Crystal & Space group & Method & Result \\
\hline
VRu6Ga5 & Immm, orthorhombic & r²SCAN & elastic constant C11 386 GPa; elastic constant C12 178 GPa; elastic constant C13 144 GPa; elastic constant C22 358 GPa; elastic constant C23 178 GPa; elastic constant C33 387 GPa \\
CaMg2Au8 & C2/m, monoclinic & r²SCAN & shear modulus of elasticity 28.7 GPa; Young's modulus 79.0 GPa; ν 0.37; density 13.8 g/cm3; inverse volume compressibility 104 GPa; universal anisotropy 0.65 \\
SrCu5Ge2 & Immm, orthorhombic & r²SCAN & absorption cross section per particle volume (C_abs/V) for a small sphere immersed in water, 400 to 700 nm 29 μm²/μm³; absorption cross section per particle volume (C_abs/V) for a small sphere immersed in water, 700 to 1350 nm 4.8 μm²/μm³ \\
Hf3Ni2CuZn3 & P-62m, hexagonal & r²SCAN & DOS at the Fermi level (SOC included) 0.62 per eV per atom; atomization energy per atom with SOC 4.36 eV atom⁻¹ \\
BaAu2SnSe3S & P1 & r2SCAN+rVV10 & formation energy per atom -0.82 eV atom⁻¹ \\
Ni2IrZn4 & I4/mmm & r²SCAN & minimum iridium–zinc bond distance d_min 2.51 angstrom; minimum nickel–zinc bond distance d_min 2.51 angstrom \\
Tm6Mn23 & Fm-3m, cubic & r²SCAN & mean Bader basin volume V_Bader of Tm 18.9 Å3; mean Bader basin volume V_Bader of Mn 16.8 Å3 \\
Ca2La6CoRu & Fm-3m, cubic & r²SCAN & reflection dip wavelength λ_dip 630 nm; reflectance at the local minimum of the reflection spectrum 50 % \\
MnFe3Co4 & Im-3m, cubic & r2SCAN + spin-orbit coupling & Mn orbital moment for magnetization along the a axis 0.007 μB; Fe orbital moment for magnetization along the a axis 0.043 μB; Co orbital moment for magnetization along the a axis 0.056 μB \\
Ag2Cu2Cl5 & P21/m & r2SCAN+rVV10 & net magnetization 0.00 μB/atom \\
Ag9AlS6 & P1 & r²SCAN & elastic constant C11 79.3 GPa; elastic constant C12 56.9 GPa; elastic constant C13 52.2 GPa; elastic constant C22 92.2 GPa; elastic constant C23 52.2 GPa; elastic constant C33 82.1 GPa \\
CrTcO4Cl & P-1, triclinic & r2SCAN+U & net magnetization 0.00 μB/atom \\
Ti3CuC & Cmcm, orthorhombic & r²SCAN & absorption cross section per particle volume (C_abs/V) for a small sphere immersed in water, 400 to 700 nm 17 μm²/μm³; absorption cross section per particle volume (C_abs/V) for a small sphere immersed in water, 700 to 1350 nm 5.0 μm²/μm³ \\
Ba3PdIn3Sn2 & P-62m, hexagonal & r²SCAN & volume 31.3 Å³ per atom \\
Ca3Zn3Te2O12 & Ia-3d & r²SCAN & zinc 3d occupation number per atom 9.9; occupied Zn 3d band center relative to the valence band maximum -3.95 eV; tellurium 5s occupation number per atom 0.7; occupied Te 5s band center relative to the valence band maximum -9.31 eV; tellurium 5p occupation number per atom 1.2; occupied Te 5p band center relative to the valence band maximum -5.21 eV \\
V2Ru5SiB2 & P4/mbm & r²SCAN & 3d-projected local density of states at the Fermi level per eV per vanadium atom 0.69; 4d-projected local density of states at the Fermi level per eV per ruthenium atom 0.30; 3p-projected local density of states at the Fermi level per eV per silicon atom 0.055; 2p-projected local density of states at the Fermi level per eV per boron atom 0.060 \\